DFT results

Compound & Symmetry & Theory & Result \\
\hline
K6U5O15(AsO4)2 & P21/c & r2SCAN & cell volume per atom 16.8 Å³ per atom \\
C$_{15}$H$_{15}$Br$_2$NO$_4$ & P$\bar{1}$ & r2SCAN+rVV10 & formation enthalpy -0.25 eV per atom \\
Mg3IrZn2 & P2/m & r2SCAN & unscreened intraband plasma energy 5.93 eV; lowest unscreened intraband plasma energy over electric-field directions 4.81 eV; energy of the lowest plasmon mode 13.83 eV; localized surface plasmon resonance quality factor −ε$_1$/ε$_2$ at 633 nm 0.67; solar absorptance α$_s$ (opaque) 29 %; light transmittance τ$_v$ of a 10 nm layer 20 % \\
Sn4O(PO4)2 & P21/c & r2SCAN & hole effective mass m$_h$* at 14° from the (001) normal 2.4 m_0; hole mass along the b-axis 2.8 m_0; hole eff. mass (14° from a) 5.3 m_0 \\